{"formula": "reaction SiH3Cl* → SiH2Cl* + H* on Si-terminated tetragonal MoSi2(112) precovered with 3.6 (Cp) per nm²", "case": "1.65 nm² cell", "xc": "RPBE//rev-vdW-DF2", "remark": "the layer rearranges into a higher form than its reference, and a lower one may exist; the search may have missed a lower arrangement of the layer", "E_a,rev (from separately adsorbed products) [eV]": 0.91, "transition-state energy referenced to the vapor-phase reactant [eV]": 1.61}
{"formula": "Ge", "case": "Sb_Ge-P_Ge pair, in its lowest form at each charge", "xc": "hybrid DFT (HSE06)", "remark": "the pair may not be bound", "ΔV_rel (q = +2, E_F = E_V) [Å^3]": 10.3, "relaxation volume at charge +2, Fermi level at the bottom of the conduction band [Å^3]": 26.6, "linear strain dependence of the formation energy under in-plane biaxial tension on (001), defect charge +2, Fermi level pinned at the valence band edge [meV/%]": -61, "dE_f/dε (uniaxial stress ∥ [110], tensile ε > 0, q = +2, E_F = E_VBM) [meV/%]": -30}
{"formula": "SiH2I2 adsorbate on Co/Si-terminated CoSi(100) with a preadsorbed iPr-amd density of 1.3 nm⁻²", "case": "1.56 nm² cell, iPr-amd: N,N'-diisopropylacetamidinate", "xc": "r2SCAN+rVV10//rev-vdW-DF2", "remark": "the same calculation in rev-vdW-DF2 missed its lab check on clean surfaces; the slab's lower magnetic state isn't used", "E_ads (negative if bound) [eV]": -2.39}
{"formula": "clean Ag(111)", "case": "ordered monolayer of the amine C8H19N (R-NH2 → RNH2*, R = octyl), 3.97 molecules per nm², 2 per cell", "xc": "r2SCAN+rVV10 on rev-vdW-DF2 geometries", "remark": "this kind of calculation missed its lab check; such changes were mostly too negative; not every molecule is bonded to the surface", "work function change upon coating [eV]": -1.68}
{"formula": "β-Ga2O3", "case": "Li_Ga-F_O pair, charge +2, spin 3/2, on the Ga site with 4 O at a mean 1.84 Å and the O site with 4 Ga at a mean 2.01 Å, about Cs symmetry, nucleus: O with 1 Li at 1.88 Å and 2 Ga at 2.02 Å, with the most spin", "xc": "hybrid DFT (HSE06)", "remark": "the ground state is unsure", "smallest-magnitude principal value of the ¹⁷O hyperfine tensor [MHz]": 28.2, "¹⁷O A-tensor eigenvalue of intermediate magnitude [MHz]": 28.2, "principal component of A(¹⁷O) with the largest absolute value [MHz]": -106, "core-polarisation term of the isotropic ¹⁷O HFCC [MHz]": 38.5}
{"formula": "monolayer GaSe-type AlSe on a polar monolayer of CuInP2Se6", "case": "√3×√3 on 1×1 cells, rotated by 30°, the polar layer strained to fit, the polar layer's dipole away from GaSe-type AlSe, which lies on its side without the Cu", "xc": "optB86b-vdW", "remark": "not checked against measurements", "calculated energy band gap [eV]": 0.90}
{"formula": "CHCF(ads) → CCF(ads) + H(ads) on the Ir(100) surface", "xc": "optB88-vdW//rev-vdW-DF2", "remark": "the same calculation in rev-vdW-DF2 missed its lab check", "activation energy from the adsorbed reactant [eV]": 1.21, "transition-state energy referenced to the vapor-phase reactant [eV]": -3.09}
{"formula": "surplus Ir atom in BPSG with three B and two P atoms per 14 Si atoms", "case": "charge 0, mean over cells' lowest sites", "xc": "DD-PBE0 on r2SCAN geometries", "remark": "not checked against measurements; the glass is a bond-switching model", "solution energy with a gas-phase Ir atom as reference [eV]": -1.98}
{"formula": "reaction AlH(CH3)2* → AlH(CH3)* + CH3* on Al-terminated θ-CuAl2(001) precovered with 3.8 (Cp) per nm²", "case": "1.83 nm² cell", "xc": "harmonic transition-state theory on r2SCAN+rVV10//rev-vdW-DF2", "remark": "the same calculation in rev-vdW-DF2 missed its lab check on clean surfaces' barriers; the surface itself rearranges; an adsorbed state may be short-lived; the barrier may be far too high, as the path may not begin at the reactant's lowest pose; the saddle has no imaginary mode on a rigid slab; the layer rearranges into a higher form than its reference, and a lower one may exist; the search may have missed a lower arrangement of the layer", "log10 of the forward rate constant in s⁻¹ at 200 °C": -3.5, "log10 of the forward rate constant in s⁻¹ at 300 °C": -1.1, "log10 of the forward rate constant in s⁻¹ at 400 °C": 0.6, "log₁₀(k_−1/s⁻¹), reverse step, per site with θ = 1 for each reacting adsorbate, T = 300 °C": 7.2}
{"formula": "Pt(CH2CHCH2)2/N2H4 thermal ALD process for Pt on Pt(111)", "case": "doses: 10 Pa for 2 s then 100 Pa for 10 s, with 5 s purges", "xc": "a mean-field microkinetic model on RPBE//rev-vdW-DF2 (worse than guessing on published processes)", "remark": "this model missed its lab check; the precursor already loosens a ligand as it lands; the model has no sink for the precursor's carbon, so any that stays limits growth; unlimited, CVD-like growth from an endless supply of gas, with solid C favoured", "net per-cycle Pt growth at 200 °C [atoms/nm²]": 0.28, "net per-cycle Pt growth at 300 °C [atoms/nm²]": 6.0, "net per-cycle Pt growth at 400 °C [atoms/nm²]": 7.4}
{"formula": "H2O/Ru(10-15) precovered with p-cymene at a density of 0.6 nm⁻²", "case": "1.69 nm² cell, cymene: p-cymene", "xc": "rev-vdW-DF2", "remark": "the search may have missed a lower arrangement of the layer", "d_min(O–Ru), adsorbate O to surface Ru [angstrom]": 2.27, "length of the O–H bond in the adsorbed state [angstrom]": 0.99}
{"formula": "hexagonal La2O3", "sg": "P-3m1", "case": "Ge on La's site next to a vacancy of O, charge +3, on the O site with 6 La at 2.73 Å and the O site with 4 La at 2.37 to 2.45 Å", "xc": "DFT (r2SCAN)", "remark": "such values missed their lab check", "initial-state O 1s core-level shift ΔE_B with respect to the perfect crystal for the atom at 4.7 Å from the defect centre [eV]": 1.22, "initial-state O 1s core-level shift ΔE_B with respect to the perfect crystal for the atom at 5.0 Å from the defect centre [eV]": 0.38, "initial-state O 1s core-level shift ΔE_B with respect to the perfect crystal for the atom at 5.2 Å from the defect centre [eV]": 0.47}
{"formula": "a-Al2O3 between two TiN(001) contacts", "case": "O atom (bonded to 3 Al at 1.77 to 1.87 Å; 3.3 Å from the defect's centre; 5.4 Å into the amorphous Al2O3 from the electrode's outer plane) at an O vacancy (2.2 Å into the amorphous Al2O3 from the electrode's outer plane) in a stack", "xc": "DFT (r2SCAN)", "remark": "one small model of the interface; the stack has a lower, rebuilt form", "net atomic charge of O from Bader analysis of the ground state [e]": -1.71, "number of electrons gained by the core-ionized atom in bands within ~1 eV of E_F": 0.01}
{"formula": "OH-terminated m-HfO2(-111) (terminal OH: 2.3 nm⁻², bridging OH: 2.3 nm⁻²)", "case": "C atom (in C2CoNO3; bonded to O and Co; one of 2 alike) of the adsorbed product of the step Co(CO)3(NO) → Co(CO)2(NO)* + CO, coverage 0.76 per nm²", "xc": "HSE06 ΔSCF on r2SCAN+rVV10 geometries", "remark": "not checked against measurements; the product may have lower forms; less sure, as electrons probably drifted into a level that the hole pulls down", "C 1s core-electron binding energy shift (ΔCEBE) relative to the C with bonded neighbours O and Co in Co(CO)3(NO) vapour [eV]": -1.73}
{"formula": "NiCl2* dissociation into NiCl* and Cl* on Si-terminated NiSi2(111) with 7.8 preadsorbed H atoms per nm²", "case": "1.15 nm² cell", "xc": "rev-vdW-DF2", "remark": "this method missed its lab check on clean surfaces' barriers; an adsorbed state may be short-lived; the layer rearranges into a higher form than its reference, and a lower one may exist", "E_a,rev (from separately adsorbed products) [eV]": 0.78}
{"formula": "Al(CH3)Cp adsorbed on Al/Cu-terminated η2-CuAl(001) (axes b < c < a)", "xc": "optB88-vdW//rev-vdW-DF2", "remark": "the same calculation in rev-vdW-DF2 missed its lab check", "ΔE_f (vs. Al(s), CH4(g), H2(g)) [eV]": 5.12}